DFT results

crystal & space group & theory & result \\
\hline
C$_{16}$H$_{14}$N$_4$O$_2$S & P$\bar{1}$ & r²SCAN+rVV10 & mean atoms-in-molecules (AIM) basin volume for C 10.0 Å³; mean atoms-in-molecules (AIM) basin volume for H 6.4 Å³; mean atoms-in-molecules (AIM) basin volume for O 18.2 Å³; mean atoms-in-molecules (AIM) basin volume for N 12.1 Å³; mean atoms-in-molecules (AIM) basin volume for S 5.6 Å³ \\
TiPd$_4$Cu & C2/m & r2SCAN & Im ε$_{inter}$ at ħω = 3 eV 20; Im ε$_{inter}$ at ħω = 5 eV 5.8 \\